Calculated properties

| Formula | Space group | Case | Theory | Remark | Result |
|---|---|---|---|---|---|
| Au1 Bi2 Pd1 Sn6 | P2, No. 3 | +1.2% equibiaxial strain in (100) | rev-vdW-DF2 | doubtful | near-Fermi-level density of states (DOS, window half-width ≈ 0.2 eV) 0.376 states/eV per atom |
| Fe1 O6 Se1 Sr2 | Fm-3m, No. 225 | - | PBE | - | near-Fermi-level density of states (DOS, window half-width ≈ 0.2 eV) 0.092 states/eV per atom; spin polarisation near the Fermi level 47.29 %; maximum site-projected spin moment 3.481 Bohr magnetons |
| O4 Ta1 Ti1 | Cmmm, No. 65 | +1.5% equibiaxial strain in (100) | PBE | - | near-Fermi-level density of states (DOS, window half-width ≈ 0.2 eV) 0.536 states/eV per atom; spin polarisation near the Fermi level 63.52 %; maximum site-projected spin moment 0.556 Bohr magnetons; energy relative to the unstrained structure 6.846 meV/atom; mean in-plane normal stress in the tension-positive convention 6.415 GPa |
| N2 Ti1 W1 | P-6m2, No. 187 | - | PBEsol+SOC | doubtful: the average over energy may be far from the value at the Fermi level itself, and can even change the other way | near-Fermi-level density of states (DOS, window half-width ≈ 0.2 eV) 0.474 states/eV per atom |
| Ba1 Sb2 W1 | I4/mmm, No. 139 | - | LDA | doubtful | near-Fermi-level density of states (DOS, window half-width ≈ 0.2 eV) 0.426 states/eV per atom |
| NbW2Mo | Pm | +1.5% uniaxial strain along [100] | PBE | - | near-Fermi-level density of states (DOS, window half-width ≈ 0.2 eV) 0.423 states/eV per atom; avg. Fermi velocity v$_F$ 7.405 10⁵ m/s; energy relative to the unstrained structure 2.591 meV/atom; uniaxial normal stress (compression negative) 3.524 GPa |
| PbSnCdS3 | I4mm | - | PBE | - | near-Fermi-level density of states (DOS, window half-width ≈ 0.2 eV) 0.043 states/eV per atom |
| C3 Si2 Ta1 | P3m1, No. 156 | - | TPSS | - | near-Fermi-level density of states (DOS, window half-width ≈ 0.2 eV) 0.392 states/eV per atom |
| Ag3Sb | Pmm2 | +1% biaxial strain in the (001) plane | SCAN | - | near-Fermi-level density of states (DOS, window half-width ≈ 0.2 eV) 0.272 states/eV per atom |
| As1 P1 S6 V2 | Cm, No. 8 | - | PBE | - | near-Fermi-level density of states (DOS, window half-width ≈ 0.2 eV) 0.512 states/eV per atom; spin polarisation near the Fermi level 99.90 %; maximum site-projected spin moment 2.253 Bohr magnetons |
| B2 MgAg | Pm-3m | - | LDA (VWN) | - | near-Fermi-level density of states (DOS, window half-width ≈ 0.2 eV) 0.287 states/eV per atom; avg. Fermi velocity v$_F$ 12.64 10⁵ m/s; free-carrier plasma energy averaged over all directions 8.417 eV; ρ$_{0λ}$ averaged over transport directions 9.284 10⁻¹⁶ Ω m² |
| As1 Fe1 Na1 | P4/nmm, No. 129 | - | optB88-vdW | - | near-Fermi-level density of states (DOS, window half-width ≈ 0.2 eV) 0.538 states/eV per atom |
| Co2 Cu2 Ni1 | R3m, No. 160 | -1% equibiaxial strain in (0001) | PBEsol | - | near-Fermi-level density of states (DOS, window half-width ≈ 0.2 eV) 0.749 states/eV per atom; spin polarisation near the Fermi level -53.53 %; maximum site-projected spin moment 1.595 Bohr magnetons; energy relative to the unstrained structure 3.173 meV/atom; mean in-plane normal stress in the tension-positive convention -4.760 GPa |
| Mo2 N5 W3 | Cm, No. 8 | -1% equibiaxial strain in (100) | WC | - | near-Fermi-level density of states (DOS, window half-width ≈ 0.2 eV) 0.515 states/eV per atom |
| Bi1 Li2 | Fd-3m, No. 227 | using the Au$_2$Bi cell parameters | PBE | - | near-Fermi-level density of states (DOS, window half-width ≈ 0.2 eV) 0.541 states/eV per atom |
| Bi1 O2 | P4$_2$/mnm, No. 136 | uniaxial [001] strain of +2.4% | LDA | - | near-Fermi-level density of states (DOS, window half-width ≈ 0.2 eV) 0.372 states/eV per atom |
| B1 W2 | I4/mcm, No. 140 | - | revTPSS | - | near-Fermi-level density of states (DOS, window half-width ≈ 0.2 eV) 0.572 states/eV per atom |
| Bi1 Se4 Ta1 | - | sheet | PBEsol | - | near-Fermi-level density of states (DOS, window half-width ≈ 0.2 eV) 0.300 states/eV per atom |
| Mo1 Ti1 V4 | F-43m, No. 216 | uniaxial [001] strain of +1.6% | PBE | - | near-Fermi-level density of states (DOS, window half-width ≈ 0.2 eV) 1.340 states/eV per atom; energy relative to the unstrained structure 1.068 meV/atom; uniaxial normal stress (compression negative) 1.742 GPa |
| N5 Ti4 Zr1 | Immm, No. 71 | at p = 1.5 GPa | r²SCAN+rVV10 | - | near-Fermi-level density of states (DOS, window half-width ≈ 0.2 eV) 0.384 states/eV per atom |
| Se4 Sn1 Ti1 | P2/m, No. 10 | - | LDA | - | near-Fermi-level density of states (DOS, window half-width ≈ 0.2 eV) 0.297 states/eV per atom |
| Fe1 Pd1 V6 | Pm-3, No. 200 | - | PBE | - | near-Fermi-level density of states (DOS, window half-width ≈ 0.2 eV) 0.848 states/eV per atom |
| Ag3 Ni3 Sn2 | P4mm, No. 99 | at p = 4 GPa | r2SCAN | - | near-Fermi-level density of states (DOS, window half-width ≈ 0.2 eV) 0.520 states/eV per atom |
| NaAu2Cu2P4 | P-3m1 | - | PBEsol | doubtful | near-Fermi-level density of states (DOS, window half-width ≈ 0.2 eV) 0.395 states/eV per atom |